SnPbSi2CGe3 in Pmm2, superlattice with a 1 + 1 repeat by r2SCAN → volume 22.4 A^3/atom
MnFeCo6 in Pmm2, 2 + 2 superlattice by PET-OMat-S (machine-learned potential) → volume 10.7 A^3/atom